Simulation summary

HfSbTe (#71) by r2SCAN+rVV10 -> occupation n_5s per Te atom 1.7, occupied Te 5s band center relative to the Fermi level -11.50 eV, occupation n_5p per Te atom 4.3, occupied Te 5p band center relative to the Fermi level -3.13 eV
LuFe4Ge2 (P42/mnm) by DFT-r2SCAN -> occupation n_5d per Lu atom 2.4, occupied Lu 5d band center relative to the Fermi level -2.72 eV, occupation n_4f per Lu atom 14, occupied Lu 4f band center relative to the Fermi level -4.85 eV, occupation n_3d per Fe atom 6.7, occupied Fe 3d band center relative to the Fermi level -2.73 eV
Na2GeBr4 (#55) by r2SCAN+rVV10 -> occupation n_4s per Ge atom 2.0, germanium 4s band centre (filled states only, valence band top at zero) -6.01 eV, occupation n_4p per Ge atom 1.6, occupation n_4p per Br atom 5.5, bromine 4p band centre (filled states only, valence band top at zero) -2.15 eV
Li4CrW2SbO12 (#1) by r2SCAN+U -> occupation n_3d per Cr atom 4.0, chromium 3d band centre (filled states only, valence band top at zero) -2.25 eV, occupation n_5d per W atom 3.0, tungsten 5d band centre (filled states only, valence band top at zero) -5.25 eV, occupation n_5s per Sb atom 0.6, antimony 5s band centre (filled states only, valence band top at zero) -9.56 eV
Zr5Ru19P12 (#189) by DFT-r2SCAN -> occupation n_4d per Zr atom 2.9, occupied Zr 4d band center relative to the Fermi level -2.49 eV, occupation n_4d per Ru atom 7.3, occupied Ru 4d band center relative to the Fermi level -2.83 eV, occupation n_3p per P atom 3.4, occupied P 3p band center relative to the Fermi level -5.36 eV
Cs2PuO5 (#123) by r2SCAN+rVV10 -> occupation n_5p per Cs atom 5.9, cesium 5p band centre (filled states only, valence band top at zero) -6.77 eV, occupation n_6d per Pu atom 1.7, plutonium 6d band centre (filled states only, valence band top at zero) -3.68 eV, occupation n_5f per Pu atom 4.7, plutonium 5f band centre (filled states only, valence band top at zero) -2.46 eV
RbKAsH (#8) by r2SCAN+rVV10 -> occupation n_4p per As atom 4.4, arsenic 4p band centre (filled states only, valence band top at zero) -0.83 eV, occupation n_1s per H atom 1.1, hydrogen 1s band centre (filled states only, valence band top at zero) -5.91 eV
Rb2Cu2Mo3O12 (#15) by r2SCAN+U -> occupation n_4p per Rb atom 6.0, rubidium 4p band centre (filled states only, valence band top at zero) -8.29 eV, occupation n_3d per Cu atom 9.1, copper 3d band centre (filled states only, valence band top at zero) -3.09 eV, occupation n_4d per Mo atom 3.4, molybdenum 4d band centre (filled states only, valence band top at zero) -3.67 eV
Y6SbP2Se3 (#12) by DFT-r2SCAN -> occupation n_4d per Y atom 2.1, occupation n_5s per Sb atom 1.5, occupied Sb 5s band center relative to the Fermi level -9.94 eV, occupation n_5p per Sb atom 3.9, occupied Sb 5p band center relative to the Fermi level -2.90 eV, occupation n_3p per P atom 4.0
La2AgCuO2Te2 (#115) by DFT-r2SCAN -> occupation n_3d per Cu atom 9.9, copper 3d band centre (filled states only, valence band top at zero) -2.01 eV, occupation n_2p per O atom 4.7, oxygen 2p band centre (filled states only, valence band top at zero) -3.86 eV, occupation n_5s per Te atom 1.7, tellurium 5s band centre (filled states only, valence band top at zero) -11.45 eV
CsKHgO2 (#107) by DFT-r2SCAN -> occupation n_2p per O atom 5.2, oxygen 2p band centre (filled states only, valence band top at zero) -1.36 eV
Ta5W11 (#6) by DFT-r2SCAN -> occupation n_5d per Ta atom 4.0, occupied Ta 5d band center relative to the Fermi level -2.27 eV, occupation n_5d per W atom 4.9, occupied W 5d band center relative to the Fermi level -2.53 eV
SrAu2F8 (#97) by DFT-r2SCAN -> occupation n_5d per Au atom 8.6, gold 5d band centre (filled states only, valence band top at zero) -2.69 eV, occupation n_2p per F atom 5.6, fluorine 2p band centre (filled states only, valence band top at zero) -2.80 eV
WC-type ZrS (#187) by DFT-r2SCAN -> occupation n_4d per Zr atom 3.1, occupied Zr 4d band center relative to the Fermi level -3.15 eV, occupation n_3p per S atom 4.5, occupied S 3p band center relative to the Fermi level -5.42 eV
Pb3FeF9·H2O (P-1) by r2SCAN+U -> occupation n_2p per O atom 5.0, oxygen 2p band centre (filled states only, valence band top at zero) -3.74 eV, occupation n_1s per H atom 0.3, hydrogen 1s band centre (filled states only, valence band top at zero) -6.74 eV, occupation n_2p per F atom 5.6, fluorine 2p band centre (filled states only, valence band top at zero) -2.86 eV
Ag2AlF6 (#14) by DFT-r2SCAN -> occupation n_4d per Ag atom 9.6, occupied Ag 4d band center relative to the Fermi level -1.70 eV, occupation n_3p per Al atom 0.5, occupied Al 3p band center relative to the Fermi level -5.15 eV, occupation n_2p per F atom 5.7, occupied F 2p band center relative to the Fermi level -4.02 eV